Computed values

N vacancy in wurtzite GaN [P63mc] was studied in r2SCAN with HSE06 band edges (remark: further charges may be stable), where its unpaired electron count at charge +3 equals 0.00, its unpaired electron count at charge +1 equals 0.00, its unpaired electron count at charge 0 equals 1 and its unpaired electron count at charge -1 equals 0.00.

Within r2SCAN+rVV10, Cl8Cu2Mg3 [C2/m] is found to have a center-to-center distance between adjacent layers in the bulk of 5.84 Å and a nearest atom-pair distance across the interlayer gap of 3.15 Å.

Si_Al in Al3B4HoO12 [R32] was studied in r2SCAN with HSE06 band edges, where its spectral width of the emission at T = 300 K (h⁺ capture, initial q = 0) equals 1.12 eV.

Interstitial Cu (Cu_i) diffusion in hexagonal BN [P63/mmc] (q=0, unpaired electrons: 1) was studied in DFT-HSE06, where its migration energy barrier Em parallel to the (0 0 1) plane equals 0.20 eV.

Within r2SCAN with HSE06 band edges, Mn_Zr in Ba2O16Zr7 [R-3] (Wyckoff position 3a (0, 0, 0)) is found to have an E(-/0) - E_VBM of 2.94 eV, an E_CBM - E(-/0) of 2.48 eV, an E(2-/-) - E_VBM of 3.44 eV and an E_CBM - E(2-/-) of 1.99 eV.

AgCdCuSe4Si(001) surface [I-4] (top layer Cu (out of AgCu), then 2 Se, from the bulk band edges) was studied in DFT-HSE06, where its ionisation energy equals 5.53 eV.

Within r2SCAN+U, Mg2NiO3(10-1) surface [C2/m] (top layer Mg2NiO3, then Mg2NiO3) is found to have a local magnetic moment of the topmost Ni atoms of 1.68 Bohr magnetons.

Within DFT-HSE06, Al on Zr's site in MgZrN2 [R-3m] is found to have an E(-/0) - E_VBM of 0.00 eV and an E_CBM - E(-/0) of 2.04 eV.

H_i in inverse spinel O4SnZn2 [Imma] was studied in r2SCAN with HSE06 band edges, where its E(0/+) - E_VBM equals 2.79 eV and its E_CBM - E(0/+) equals 0.03 eV.

The (13-44) surface of LiSbS2 [R-3] (ending in 0.333333 Li (out of LiSbS2) over Li0.666667SbS2 (out of LiSbS2) and LiSbS2) was studied in DFT-r2SCAN, where its surface energy equals 0.28 J m⁻².

V_P[0] in P3Sr [C2/m] (Wyckoff 8j, x = 0.14, y = 0.25, z = 0.82, phosphorus-rich growth) was studied in DFT-r2SCAN, where its formation enthalpy equals 1.30 eV.

Within r2SCAN with HSE06 band edges, brownmillerite Al2Ca2O5 (remark: only lower bounds) is found to have a p-type doping limit above the VBM of 0.32 eV and an n-type doping limit (E_CBM − EF) of 0.65 eV.

Within RPA+ on HSE06's orbitals, interstitial Cr (Cr_i) diffusion in tetragonal O3SrTi (q=+2, unpaired electrons: 4) (remark: The search reached its limit of time before it had tried every likely hop, so a lower path is likelier than usual; The lowest form's or the saddle's largest moves, in the smaller cell and then in HSE06, add up to over 0.8 Å, so HSE06's value is less sure; In earlier runs, with structures that HSE06 relaxed itself, its barrier was 2.00 eV, so r2SCAN's may not suit this or the later methods; this method missed its lab check) is found to have a migration energy for three-dimensional diffusion of 1.88 eV.

Within DFT-r2SCAN, Al2CoNi(001) surface [P4/mmm] (top layer Ni, then Al and, on the other side, top layer Al, then Co) is found to have an averaged surface energy E_surf of 2.52 J m⁻² and an average tensile surface stress (τ11 + τ22)/2 of 1.7 N/m.

Within DFT-r2SCAN, the (001) surface of DyNi2Ge2 [I4/mmm] (ending in Dy over Ge) is found to have a work function of 2.83 eV.

Within r2SCAN+rVV10, AgH4MoNS4(100) surface [I-4] (top layer S, then S and H, from the bulk band edges) is found to have an ionisation energy of 6.11 eV.